{"formula": "insertion channel of the gas-phase SiCl₂ + RuCl₂(CO)₃ reaction leading to Ru(SiCl₃)Cl(CO)₃", "xc": "ωB97X-D3(BJ)", "Hirshfeld (stockholder) charge of ruthenium in the product [e]": 0.22, "Hirshfeld (stockholder) charge of silicon in the product [e]": 0.20}
{"formula": "the gas-phase oxidative addition Ru(PhEt) + HBr → RuH(PhEt)Br", "case": "PhEt: ethylbenzene", "xc": "ωB97X-D3(BJ)", "Hirshfeld (stockholder) charge of ruthenium in the product [e]": 0.30}